Computed values

| compound | system | functional | remark | shortest bond from adsorbate H to surface Ir [Å] |
|---|---|---|---|---|
| H adatom on Ir(211) precovered with 3.7 B atoms per nm² | cell cross-section 1.09 nm^2 | rev-vdW-DF2 | - | 1.79 |
| diethylzinc (DEZ) adsorbed on the bare IrO2(110) surface | undissociated, 0.83 molecules/nm² | rev-vdW-DF2 | the thin slab distorts; at best metastable, as a reacted form is lower in r2SCAN+rVV10 | 1.83 |